| Crystal | Case | Method | Remark | Result |
|---|---|---|---|---|
| α-cristobalite SiO2(101) with 4.9 single silanols per nm² | surface O atom (bonded to Si, and to Hf of the adsorbate; 0.3 Å below the adsorbate-free surface's top heavy atom) beside the adsorbed product of the step O-HfCl3* + tBuOH → O-HfCl2(OtBu)* + HCl (earlier: HfCl4 binds at O-H and loses Cl as HCl), coverage 0.61 per nm² | r2SCAN on r2SCAN+rVV10 geometries | the product may have lower forms | Bader effective charge of oxygen in the ground state -1.44 e; final-state Bader charge of O, including the core-hole charge -0.82 e |
| hydroxylated monoclinic HfO2(-111), with 2.3 terminal OH and 2.3 bridging OH per nm² | surface O atom (bonded to Hf, and to Si of the adsorbate; accepting an H bond from O; level with the adsorbate-free surface's top heavy atom) beside the adsorbed product of the step O-SiMe2(NMe2)* + H2O → O-SiMe2(OH)* + HNMe2 (earlier: SiMe2(NMe2)2 binds at O-H and loses NMe2 as HNMe2), coverage 0.76 per nm² | r2SCAN on r2SCAN+rVV10 geometries | the product may have lower forms | Bader effective charge of oxygen in the ground state -1.50 e; final-state Bader charge of O, including the core-hole charge -0.86 e |
| a-Al₂O₃ with OH coverage of 7.2 nm⁻² | surface O atom (bonded to H and 2 Al, and to In of the adsorbate; donating an H bond to O; 1.3 Å below the adsorbate-free surface's top heavy atom) beside intact adsorbed InCl3, areal coverage of 0.90 per square nanometer | r2SCAN on r2SCAN+rVV10 geometries | one small patch, and a learned potential made the glass; the surface is metastable, as it has a lower form; a bond of the surface opens | Bader effective charge of oxygen in the ground state -1.50 e; final-state Bader charge of O, including the core-hole charge -0.92 e |
| pristine surface of amorphous InGaZnO₄ | surface O atom (bonded to Ga, and to C of the adsorbate; 0.3 Å below the adsorbate-free surface's top heavy atom) beside reacted CF2 (split into CF (on Ga and O) and F (on Ga and Zn)), areal coverage of 0.86 per square nanometer | r2SCAN on r2SCAN+rVV10 geometries | one small patch, and a learned potential made the glass; other products may be lower | Bader effective charge of oxygen in the ground state -1.18 e |